CsLaCdTe3 (Cmcm), element: Cs; GGA-PBEsol; lowest PBEsol frequency among zone-center optical phonons and cell-doubling modes 6 cm⁻¹